{"formula": "reaction MoOCl4* → MoCl4* + O* on Si-terminated tetragonal MoSi2(112) precovered with 6.5 CH3 per nm²", "case": "cell cross-section 1.24 nm^2", "xc": "harmonic transition-state theory on optB88-vdW//rev-vdW-DF2", "remark": "the same calculation in rev-vdW-DF2 missed its lab check on clean surfaces' barriers; the surface itself rearranges; the layer rearranges into a higher form than its reference, and a lower one may exist; an adsorbed state may be short-lived; the layer has a lower arrangement that the search missed; the saddle has no imaginary mode on a rigid slab; may include a further rebuilding of the surface; may be too fast, as any rise to the separated fragments isn't counted", "200 °C forward rate constant, log10(k/s⁻¹)": -1.5, "300 °C forward rate constant, log10(k/s⁻¹)": 1.1, "400 °C forward rate constant, log10(k/s⁻¹)": 3.0}
{"formula": "reaction Ir(CH2CHCHCH2)(Cp)* + H* → Ir(CH2CHCHCH2)* + CpH* on Ir(211) precovered with 5.5 H per nm²", "case": "cell cross-section 1.82 nm^2", "xc": "harmonic transition-state theory on r²SCAN+rVV10//rev-vdW-DF2", "remark": "the same calculation in rev-vdW-DF2 missed its lab check on clean surfaces' barriers; the barrier may be far too high, as the path may not begin at the reactant's lowest pose; the barrier may be too low, as DFT didn't follow the whole path; a lower path may have been missed; DFT didn't follow the whole path; the saddle is mainly another motion than the bond's breaking; may be too fast, as any rise to the separated fragments isn't counted", "lg(kf/s⁻¹) at 200 °C, site-normalised, unit coverages": -14.8, "lg(kf/s⁻¹) at 300 °C, site-normalised, unit coverages": -10.0, "lg(kf/s⁻¹) at 400 °C, site-normalised, unit coverages": -6.7}
{"formula": "CH3OH* → CH2OH* + H* on Ru(0001) at a p-cymene precoverage of 0.6 nm⁻²", "case": "1.59 nm² cell, cymene: p-cymene", "xc": "harmonic transition-state theory on optB88-vdW//rev-vdW-DF2", "remark": "the same calculation in rev-vdW-DF2 missed its lab check on clean surfaces' barriers", "200 °C forward rate constant, log10(k/s⁻¹)": 5.3, "300 °C forward rate constant, log10(k/s⁻¹)": 6.5, "400 °C forward rate constant, log10(k/s⁻¹)": 7.3, "log10 of the reverse rate constant in s⁻¹ at 300 °C, per site at unit coverages": 5.5}
{"formula": "reaction CH3CH2OH* → CH3CHOH* + H* on Mo(110) with 1.1 toluene per nm² preadsorbed", "case": "cell cross-section 1.75 nm^2", "xc": "harmonic transition-state theory on r²SCAN+rVV10//rev-vdW-DF2", "remark": "the same calculation in rev-vdW-DF2 missed its lab check on clean surfaces' barriers", "200 °C forward rate constant, log10(k/s⁻¹)": 6.4, "300 °C forward rate constant, log10(k/s⁻¹)": 7.4, "400 °C forward rate constant, log10(k/s⁻¹)": 8.2, "log10 of the reverse rate constant in s⁻¹ at 300 °C, per site at unit coverages": 1.7}
{"formula": "formation of N(CH3)2* and SiH3* from SiH3N(CH3)2* on the Si-terminated (110) face of Mo3Si precoated with silicon at 8.9 at./nm²", "case": "cell cross-section 1.35 nm^2", "xc": "harmonic transition-state theory on optB88-vdW//rev-vdW-DF2", "remark": "the same calculation in rev-vdW-DF2 missed its lab check on clean surfaces' barriers; may be too fast, as any rise to the separated fragments isn't counted", "200 °C forward rate constant, log10(k/s⁻¹)": 11.0, "300 °C forward rate constant, log10(k/s⁻¹)": 11.3, "400 °C forward rate constant, log10(k/s⁻¹)": 11.5, "log10 of the fraction of gas-phase collisions with the surface that lead to reaction at 300 °C": -0.1}
{"formula": "reaction Ni(iPr-amd)* → Ni(CH3CH(CH2)NC(CH3)NCH(CH3)CH3)* + H* on Ni/Si-terminated NiSi(010) (axes b < a < c)", "case": "iPr-amd: N,N'-diisopropylacetamidinate", "xc": "harmonic transition-state theory on rev-vdW-DF2", "remark": "this method missed its lab check on barriers; the barrier may be too low, as DFT didn't follow the whole path", "200 °C forward rate constant, log10(k/s⁻¹)": 0.1, "300 °C forward rate constant, log10(k/s⁻¹)": 2.1, "400 °C forward rate constant, log10(k/s⁻¹)": 3.6, "log10 of the reverse rate constant in s⁻¹ at 300 °C, per site at unit coverages": -2.7}
{"formula": "the reaction Ta(CH3O)5(NH3)* → Ta(CH3O)5(NH2)* + H* on N-terminated ε-TaN(10-11)", "xc": "harmonic transition-state theory on optB88-vdW//rev-vdW-DF2", "remark": "the same calculation in rev-vdW-DF2 missed its lab check on barriers; the barrier may be too low, as DFT didn't follow the whole path", "200 °C forward rate constant, log10(k/s⁻¹)": 1.5, "300 °C forward rate constant, log10(k/s⁻¹)": 3.5, "400 °C forward rate constant, log10(k/s⁻¹)": 4.9, "log10 of the reverse rate constant in s⁻¹ at 300 °C, per site at unit coverages": 0.2}
{"formula": "reaction H2* → 2 H* on Al/Sc-terminated Al3Sc(111) precovered with 16.4 Al per nm²", "case": "cell cross-section 1.16 nm^2", "xc": "harmonic transition-state theory on rev-vdW-DF2", "remark": "this method missed its lab check on clean surfaces' barriers", "200 °C forward rate constant, log10(k/s⁻¹)": 2.0, "300 °C forward rate constant, log10(k/s⁻¹)": 3.3, "400 °C forward rate constant, log10(k/s⁻¹)": 4.3, "log10 of the fraction of gas-phase collisions with the surface that lead to reaction at 300 °C": -7.9}